According to PBE+U, Cl3CsNi in P6_3/mmc has a magnetic moment of 0.4 μB/atom.
According to LDA, a (101)-oriented ThCr2Si2-type Co2P2Sr surface in I4/mmm (3.5 Å film) has a magnetic moment of 0.3 μB/atom.
According to PBE+rVV10L, Ag2IrMn9N3 in P-3m1 has a magnetic moment of 1.9 μB/atom.
According to PBEsol, a (010)-oriented FeNiPd surface in Imm2 (7.0 Å film) has a magnetic moment of 1.3 μB/atom.